Simulation summary

According to r2SCAN, VFe3Si4 [R3] has an electrons per atom (filled shells, V 3d) of 4.2, a band centre from the Fermi level (filled shells, V 3d) of -2.09 eV, an electrons per atom (filled shells, Fe 3d) of 7.0, a band centre from the Fermi level (filled shells, Fe 3d) of -2.37 eV, an electrons per atom (filled shells, Si 3p) of 2.9 and a band centre from the Fermi level (filled shells, Si 3p) of -4.73 eV.
According to r2SCAN, Y6In2O [Fm-3m] has an electrons per atom (filled shells, Y 4d) of 2.0, a band centre from the Fermi level (filled shells, Y 4d) of -1.57 eV, an electrons per atom (filled shells, In 5s) of 1.1, a band centre from the Fermi level (filled shells, In 5s) of -5.81 eV, an electrons per atom (filled shells, In 5p) of 2.6 and a band centre from the Fermi level (filled shells, In 5p) of -1.82 eV.
At the r2SCAN level, Sm2ThS5 [Pnma] shows an electrons per atom (filled shells, Sm 5d) of 1.8, an electrons per atom (filled shells, Th 6d) of 2.3, an electrons per atom (filled shells, Th 5f) of 0.7, a band centre from the valence band top (filled shells, Th 5f) of -1.51 eV, an electrons per atom (filled shells, S 3p) of 4.6 and a band centre from the valence band top (filled shells, S 3p) of -2.08 eV.
According to r2SCAN, VPd5Zn4 [P4/mmm] has an electrons per atom (filled shells, V 3d) of 3.8, a band centre from the Fermi level (filled shells, V 3d) of -1.62 eV, an electrons per atom (filled shells, Pd 4d) of 9.5, a band centre from the Fermi level (filled shells, Pd 4d) of -3.40 eV, an electrons per atom (filled shells, Zn 3d) of 10 and a band centre from the Fermi level (filled shells, Zn 3d) of -7.50 eV.
At the r2SCAN level, La3Pt6Zn2 [Im-3m] shows an electrons per atom (filled shells, Zn 3d) of 10 and a band centre from the Fermi level (filled shells, Zn 3d) of -7.44 eV.
According to r2SCAN, Hg9(AsO4)4 [R3c] has an electrons per atom (filled shells, O 2p) of 5.1 and a band centre from the valence band top (filled shells, O 2p) of -2.56 eV.
According to r²SCAN+U, Li4FeSbO6 [C2] has an electrons per atom (filled shells, O 2p) of 5.2 and a band centre from the valence band top (filled shells, O 2p) of -2.49 eV.
According to r2SCAN, CrCo5P [P4/mmm] has an electrons per atom (filled shells, Cr 3d) of 5.0, a band centre from the Fermi level (filled shells, Cr 3d) of -2.84 eV, an electrons per atom (filled shells, Co 3d) of 7.9, a band centre from the Fermi level (filled shells, Co 3d) of -2.33 eV, an electrons per atom (filled shells, P 3p) of 3.8 and a band centre from the Fermi level (filled shells, P 3p) of -5.82 eV.
According to r2SCAN, Ba3PdIn [C2/m] has an electrons per atom (filled shells, In 5p) of 2.9 and a band centre from the Fermi level (filled shells, In 5p) of -0.82 eV.
According to r²SCAN+rVV10, C6H13O3P [P21/m] has an electrons per atom (filled shells, C 2p) of 3.1, a band centre from the valence band top (filled shells, C 2p) of -3.06 eV, an electrons per atom (filled shells, H 1s) of 0.7, a band centre from the valence band top (filled shells, H 1s) of -3.75 eV, an electrons per atom (filled shells, P 3p) of 1.3 and a band centre from the valence band top (filled shells, P 3p) of -5.49 eV.
At the r2SCAN level, Y4Ni2Zn3 [P2/m] shows an electrons per atom (filled shells, Y 4d) of 2.4, a band centre from the Fermi level (filled shells, Y 4d) of -1.91 eV, an electrons per atom (filled shells, Ni 3d) of 8.9, a band centre from the Fermi level (filled shells, Ni 3d) of -2.03 eV, an electrons per atom (filled shells, Zn 3d) of 9.9 and a band centre from the Fermi level (filled shells, Zn 3d) of -7.18 eV.
According to r²SCAN+rVV10, Rb4RhSbBr12 [P4/mmm] has an electrons per atom (filled shells, Rb 4p) of 6.0, a band centre from the Fermi level (filled shells, Rb 4p) of -9.95 eV, an electrons per atom (filled shells, Rh 4d) of 7.8, a band centre from the Fermi level (filled shells, Rh 4d) of -1.94 eV, an electrons per atom (filled shells, Sb 5s) of 1.5 and a band centre from the Fermi level (filled shells, Sb 5s) of -10.76 eV.